[r²SCAN+rVV10] MoO2Cl2 adsorbed on bare Ge(111), with adatoms and rest atoms (2×2), coverage 0.60 per nm², intact (remark: partly dissociated, with a bond stretched by over 18%; a bond of the surface opens): shortest bond from adsorbate Mo to surface Ge = 2.59 Å, shortest bond from adsorbate Cl to surface Ge = 2.49 Å, shortest bond from adsorbate O to surface Ge = 1.96 Å, largest change in Mo-O bond length on adsorption = 0.395 Å, largest change in Mo-Cl bond length on adsorption = 0.193 Å